| crystal | space group | system | experimental value | method | remark | result |
|---|---|---|---|---|---|---|
| RuNi3GeSi3 | Pm | - | - | DFT (PBEsol) | - | density of states within about 0.2 eV of the Fermi level 0.230 states/eV per atom |
| AuSn3 | P4/mmm | - | - | DFT (PBE) | - | lowest optical phonon at the zone centre (negative if imaginary) -30.21 cm⁻¹ |
| ScSbSeTe2 | - | free-standing 2D crystal, in-plane strain: +1.2%, biaxial | - | PET-OMAD-S (machine-learned potential) | without LO-TO splitting | highest zone-center phonon 241 cm⁻¹ |
| BaPbSn2O6 | Amm2 | -1% biaxial strain in the (001) plane | - | r2SCAN meta-GGA | - | calculated band gap 1.97 eV |
| CdZnCl4 | C2/m | - | - | PBEsol+D3(BJ) | - | volume 21.4 Å³ per atom |
| Cu4Mn4PAs3 | Amm2 | - | - | DFT (PBEsol) | not the ground state; doubtful | lattice constant a 3.489 Å; lattice constant b 7.064 Å; shortest distance from As to its first shell of neighbours 2.345 Å; longest distance from As to its first shell of neighbours 2.673 Å |
| bismuth selenide | Immm | - | - | r2SCAN meta-GGA | doubtful | density of states within about 0.2 eV of the Fermi level 0.512 states/eV per atom |
| Ti2VCN2 | P-3m1 | ε_[0001] = +1.6%, uniaxial | - | GFN1-xTB (tight binding) | - | energy relative to the unstrained cell 2.263 meV/atom; uniaxial stress, positive in tension 4.705 GPa |
| B2NP | P3m1 | +3% uniaxial strain along [0001], other dimensions held | - | PET-OMat-S (machine-learned potential) | - | lowest optical phonon at the zone centre (negative if imaginary) 258.3 cm⁻¹ |
| PbRuO3 | Pm-3m | - | - | MACE-MPA-0 (machine-learned potential) | - | volume 12.8 Å³ per atom |
| wurtzite cadmium selenide | - | initialized in the wurtzite phase | band gap = 1.74 eV (300 K) | DFT (PBEsol) | - | calculated band gap 0.54 eV |
| Cd3SeTe2 | Cm | ε_[001] = -1%, uniaxial | - | DFT (PBEsol) | - | volume 32.0 Å³ per atom |